Within r2SCAN+rVV10, a Te-on-Hg substitution in wurtz-stannite Cu$_{2}$HgS$_{4}$Si (1 of 4 replaced) is found to have a total magnetic moment per cell of 2 Bohr magnetons and a highest spin moment of any atom of 0.478 Bohr magnetons.
A S-on-Cl substitution in Cl$_{6}$NbRb (R$\bar{3}$m) (1 of 24 replaced) was studied in GGA-PBEsol, where its total magnetic moment per cell equals 1 Bohr magnetons and its highest spin moment of any atom equals 0.506 Bohr magnetons.
A Sb-on-Sn substitution in Se$_{4}$SnZn$_{2}$ (I$\bar{4}$2m) (1 of 5 replaced) was studied in r2SCAN+D3(BJ)-ATM, where its total magnetic moment per cell equals 1 Bohr magnetons and its highest spin moment of any atom equals 0.142 Bohr magnetons.
A neutral vacant In site (site 1 of 4) in AsGa$_{2}$In$_{4}$P$_{5}$ (Pm) (24 atoms per supercell) was studied in GGA-PBEsol (remark: doubtful: the moment doesn't fit the electron count, so bands are partly filled on this k-mesh), where its total magnetic moment per cell equals 0.713 Bohr magnetons and its highest spin moment of any atom equals 0.182 Bohr magnetons.